crystal & symmetry & system & method & remark & result \\
\hline
an O vacancy near the interface of amorphous HfO2 on amorphous InGaZn4O7 & - & 1.8 Å into the amorphous InGaZn4O7 from interface 1, total charge 0, reaction: the O vacancy + H2 → 2 H on its cations & r2SCAN & one path at one site in one model; more than one step, with one saddle converged; only H's modes are counted, with one too many at the saddle; not checked against measurements & ZPE(TS) − ZPE(initial state), H isotope -0.052 eV; zero-point energy of the transition state minus that of the reactant state, with deuterium -0.037 eV; ΔE_ZPE,rev (H) -0.006 eV; zero-point energy correction to the reverse barrier for deuterium -0.004 eV; ΔZPE of reaction for H -0.046 eV; difference in zero-point energy between products and reactants, with deuterium -0.032 eV \\
Al on Ga's site with added H near the interface of amorphous HfO2 on amorphous InGaZnO4 & - & 1.0 Å into the amorphous InGaZnO4 from interface 1 & HISS & one site in one model; not checked against measurements & energy change on passivation, atoms exchanged with H2 molecules, Fermi level at midgap of amorphous InGaZnO4 (negative if exothermic) -2.79 eV \\
amorphous mixed oxide of indium, gallium and zinc in the atomic proportions 1:3:2 & - & Zn atom (neighbours O at 1.92, 1.94 and 2.05 Å; nearest metal Ga at 2.70 Å; 2.34 Å from the defect) at an O vacancy (charge +1; the missing O was bonded to 1 In, 1 Ga and 1 Zn; nearest metals In at 2.3 Å, Zn at 2.3 Å, Ga at 2.6 Å, Zn at 3.2 Å and Ga at 3.6 Å) & HSE06 on r2SCAN geometries & a learned potential made the glass; it may ionize in a larger cell; this form is never the stable one in HSE06 & integrated s spin density within the atom's PAW sphere 0.041 electrons; l = 1 projected spin population in the atom's PAW augmentation sphere 0.030 electrons; atomic d spin population ρd within the PAW radius 0.004 electrons \\
GaN & P6_3mc, No. 186 & wurtzite-type, sheared along [-12-10] on (10-10) with the remaining stresses relaxed to zero & PBEsol & the same calculation in r2SCAN missed its lab check & τ_ideal (true shear stress, first peak) 19.2 GPa \\
the aqueous equilibrium [MoOF2(OH)(H2O)2] + HF ⇌ [MoOF3(H2O)2] + H2O & - & - & ωB97M-V/SMD//B3LYP-D4 with 12 explicit outer waters & not checked against measurements, and ωB97M-V/SMD's mean absolute error on binding constants is 1.8 log units & log K at 25 °C 3.9; standard reaction free energy ΔG° at 25 °C -22.2 kJ/mol \\
amorphous mixed oxide of indium, gallium and zinc in the atomic proportions 5:1:6 & - & Zn atom (bonded to 5 O; 3.53 Å from the defect) at interstitial H (charge -1; as a hydroxyl; nearest metals In at 2.5 Å, In at 2.6 Å, Zn at 2.6 Å, Zn at 2.7 Å and In at 2.9 Å) & r2SCAN & not checked against measurements; a learned potential made the glass; it may ionize in a larger cell; metals trap two of the electrons, and in HSE06 such forms are almost never as stable as charge +1; includes a lasting rearrangement of the glass; without the cell's charged background, about 0.2 eV higher per unit of positive charge; with the core hole its sign may differ & Zn 1s binding energy shift in the initial-state approximation, relative to the Zn mean in the pristine film -0.28 eV; change in the atom's initial-state Zn 1s binding energy on introducing the defect -0.08 eV \\
Si(100)-(2×1):H with one H per dimer atom & - & full inhibitor layer of butanal (bound by butanal + H* → C4H9O*), 6.8 molecules per nm² in a 1.18 nm² surface cell & rev-vdW-DF2//r2SCAN+rVV10 & r2SCAN+rVV10 missed its lab check on layers' densities and losses; this layer may not form & mean energy of reaction per molecule -1.71 eV; energy change on re-adsorption of the most loosely bound inhibitor molecule -1.55 eV \\
uncovered (111) face of rhodium & - & C atom (bonded to H and 2 C) of intact adsorbed MgCp2, 1.01 nm⁻² coverage & PBEsol ΔSCF on r2SCAN+rVV10 geometries & its lab check passed, but had no case like this; partly dissociated, with a bond stretched by over 18%; at best metastable, as a reacted form is lower & binding energy Eb of the carbon 1s level with respect to the Fermi energy after calibration to one experimental line 284.02 eV \\